Calculated properties

When CH3CH2I* → C2H5* + I* on Cp-precovered Rh(111) (1.9 Cp/nm²) (lateral cell area: 1.57 nm²) is calculated with rev-vdW-DF2 (remark: this method missed its lab check on clean surfaces' barriers), the activation barrier from the adsorbed reactant is 0.37 eV and the reverse activation barrier from the separately adsorbed products is 1.69 eV.